| Compound | Space group | System | Method | Remark | Result | measured |
|---|---|---|---|---|---|---|
| ordered CdSe0.5Te0.5 (100) | P4/nmm | 6.2 Å film | PET-OMat-S (machine-learned potential) | - | surface energy 0.4 J/m2 | - |
| Zr6C4NO | C2/m | - | MACE-MPA-0 (machine-learned potential) | - | formation energy -1.4 eV/atom | - |
| SrCu2SiS4 (100) | I-42m | 9.2 Å film | r2SCAN | - | ionization potential 5.0 eV | - |
| Co3PtCu5 | Fmm2 | - | EAM (force field) | - | shear modulus (Hill average) 58.86 GPa; Young's modulus (Hill average) 156.9 GPa; highest zone-centre vibration of the computed cell 264.2 cm⁻¹; energy of mixing from Co4Cu5 and Pt4Cu5 in the I4/mmm structure -11.31 meV/atom; Poisson's ratio (Hill average) 0.333; longitudinal speed of sound in a polycrystal 4.623 km/s | - |
| In3Ga3P2As4 | P1 | Si substituting for As (site 3 of 4), 1 in 8 | LDA | - | calculated gap between filled and empty levels 0.000 eV | - |
| Sc4Ir2Rh (0001) | R-3m | 21.9 Å film | LDA | doubtful: it includes the strain energy of another functional's geometry | surface energy 1.2 J/m2 | - |
| Ca2MgIn6 | P-3m1 | - | r2SCAN | doubtful | density of states within about 0.2 eV of the Fermi level 0.365 states/eV per atom | - |
| ordered CdSe0.25S0.75 | Amm2 | - | PBEsol | - | bulk modulus 59 GPa | - |
| Cu2MnGaSe4 | I-42m | Vac(Cu)⁰, 32-atom cell | PBEsol | - | mean outward shift of the defect site's first shell of neighbours -0.099 Å; largest shift of a host atom 0.101 Å | - |
| Ru3Pt2Ni | Cm | (010) surface, 4.1 Å film | HSE03 | - | calculated band gap 0.0 eV | - |
| Co4InSn4Pb3 | Amm2 | - | PBEsol | - | volume 19 Å³/atom | - |
| Ca4InSb | P4/mmm | Sn(Sb), 1 in 4 | PBEsol | - | substitution energy 0.9 eV | - |
| NiCr2Te4 | I4_1/amd | Cr(Ni)⁰, 28-atom cell, from the pure elements | PBEsol | - | formation energy 0.9 eV | - |
| Ca9Sn3O2 | P-3m1 | Cd(Ca) (14-fold site), 1 in 18 | r2SCAN | - | lattice constant a 6.900 Å; lattice constant c 8.444 Å; mean distance from the doped site to its 2 nearest neighbours 2.675 Å; change in volume per atom 0.011 % | - |
| TiTe2 | P6_3mc | S(Te) (site 1 of 2), 1 in 16 | HSE06+D3(BJ) | - | density of states within about 0.4 eV of the Fermi level 0.286 states/eV per atom | - |
| CaNiSi3 | I4mm | - | HSE06 | doubtful: it includes the strain energy of another functional's geometry | formation energy -0.5 eV/atom | - |
| Na4Li4HfSnO8 | P-1 | - | r2SCAN | - | onset of strong absorption (10 per μm) 4.607 eV; reflectance at 589 nm 7.994 %; refractive index at 589 nm 1.788; extinction coefficient at 589 nm 0.000; refractive index at 193 nm 1.989; extinction coefficient at 193 nm 0.429 | - |
| A15 Ta3Au | Pm-3n | Hf substituting for Au, 1 in 8 | GAM | - | density of states within about 0.4 eV of the Fermi level 1.061 states/eV per atom | - |
| Y7Ni2Se2 | Imm2 | - | r2SCAN | - | formation energy -0.9 eV/atom | - |
| TiPdTe4 | P-3m1 | Te(Pd)⁰, 24-atom cell | LDA | - | density of states within about 0.4 eV of the Fermi level 0.623 states/eV per atom | - |
| Pd3Cu | - | (0001)-oriented slab, about 9 Å thick | PBEsol | - | work function 5.2 eV | - |
| orthorhombic LaGaO3 | Pnma | Sc(La), 1 in 8 | r2SCAN0 | - | calculated widest gap near the Fermi level 6.797 eV; calculated gap between filled and empty levels 6.797 eV | undoped LaGaO3 (orthorhombic perovskite, Pnma): band gap 4.4 eV |
| YPt2In | P2_1/m | - | SOGGA | doubtful | density of states within about 0.2 eV of the Fermi level 0.516 states/eV per atom | - |
| Hf5Te4 (110) | I4/m | 22.5 Å film | HSE06 | doubtful: it includes the strain energy of another functional's geometry | surface energy 0.5 J/m2 | - |